Formula; Space group; System; Method; Result
triclinic Ni9O10; No. 2; -; DFT (r2SCAN); calculated band gap 0.18 eV
monoclinic Ba2SiTe2Se2; No. 11; -; r2SCAN+rVV10; bulk modulus 30 GPa
FeCd3In8Sn4As16; I-4m2; -; r2SCAN+rVV10; "largest atomic moment 3.22 μB; magnetisation 0.00 T; lead of parallel spins over the best other order -14 meV per magnetic atom"
rhombohedral GaZnPS; No. 160; -; DFT (r2SCAN); "density 4.12 g/cm³; energy above competing phases 25 meV/atom; cohesive energy 3.39 eV/atom"
Li7TaO6; R3; -; the study of doping limits (r2SCAN, against HSE06's band edges); "n-type doping limit below the conduction-band bottom 1.36 eV; p-type doping limit above the valence-band top 2.26 eV"
monoclinic Nb4TiC4; No. 12; -; DFT (r2SCAN); "shear modulus 164 GPa; Young's modulus 401 GPa"
tetragonal Be16TiGe7Si8P32; No. 82; -; r2SCANh; formation energy -0.41 eV/atom
PbSi23Se48; C2; gap: HSE06, wavelength: 589, thickness: 500; an independent-particle absorption spectrum (r2SCAN, shifted to HSE06's gap); "calculated height of the onset of absorption above the band gap 0.24 eV; refractive index at 589 nm 2.47; birefringence at 589 nm 0.415"